* Au2MgSiSe2Te2 (space group C2): PBEsol+D3 harmonic mean of the directional hole effective masses 0.598 m_0
* HfTaCu intermetallic (space group #123): HSE12+SOC calculated E_gap 0.0 eV
* Sr6SnPbNF (space group #216): SevenNet-0 (machine-learned potential) modulus of rigidity (Hill average) 14.94 GPa, polycrystalline Young's modulus (Hill) 38.60 GPa, elastic stiffness constant C11 46.50 GPa, elastic stiffness constant C12 23.21 GPa, elastic stiffness constant C44 17.65 GPa, Poisson's ratio ν_H in the Hill approximation 0.292
* WMoSiN (space group #25): DFT (PBEsol) atomic volume 13 A^3/atom
* calcium lanthanum gallium nitride Ca2LaGaN (space group #123): HISS calculated E_gap 0.0 eV
* ordered Na0.5Rb0.5BiSe2 (space group #5): DFT (PBEsol) formation energy per atom -0.7 eV/atom
* wurtz-stannite Cu2CdSiS4, -1.5% strain applied along the [010] axis: DFT (PBEsol) (remark: doubtful) orientationally averaged electronic relative permittivity ε_r,∞ 7.845, zero-frequency electronic refractive index (directional average) 2.801
* Cd5MgSSe5 (space group R3): WC atomic volume 27 A^3/atom
* aluminum selenide Al2Se3 (space group #9), biaxial ε_∥ = +2%, (001) plane: PBEsol+D3(BJ) ΔE vs. the undeformed cell 4.563 meV/atom, average in-plane stress (tensile positive) 1.498 GPa
* BiSb3S4F4 (space group #6): HSE06+D3(BJ) largest normal-mode wavenumber at the simulation cell's Brillouin-zone center 367.0 cm⁻¹
* ordered K1.5Rb0.5GeAs2 (space group #8): DFT (r2SCAN) minimum first-shell distance around Rb 3.482 Å, largest Rb–ligand distance in the first coordination shell 3.650 Å
* magnesium molybdenum arsenide Mg3MoAs4 (space group #31): HISS+SOC calculated E_gap 1.2 eV